Computed values

Formula, Symmetry, Case, Functional, Remark, A(¹¹B) principal value (smallest in magnitude) [MHz], ¹¹B principal hyperfine component A2 (intermediate in magnitude) [MHz], Largest-magnitude principal value of the ¹¹B hyperfine tensor [MHz], Core-polarization contribution to the ¹¹B isotropic hyperfine coupling constant [MHz]
BN, F-43m, "Si on B's site next to a vacancy of N, charge -1, spin 1/2, about C1 symmetry, nucleus: B with 3 N at 1.54 to 1.62 Å and 1 Si at 2.00 Å, 2.72 Å from the atom with the most spin", DFT-HSE06, in a test radical the isotropic part was over 25% off the all-electron value, 25.7, 26.2, 40.8, -3.91